Simulation summary

compound  system  theory  remark  EB(As 3d) − EB(As 3d, perfect crystal) [eV]  As 3d initial-state CLS vs. defect-free bulk [eV]  final-state contribution to the As 3d core-level shift relative to the perfect crystal [eV]
GaAs (gallium(III) arsenide)  complex formed by arsenic on the gallium site and copper replacing gallium, charge 0, atom: As with 1 Cu at 2.36 Å and 3 Ga at 2.41 to 2.42 Å, 2.4 Å from the defect  r2SCAN ΔSCF  such values missed their lab check; one k-point can split like atoms by about 0.3 eV  -0.49  -0.50  0.01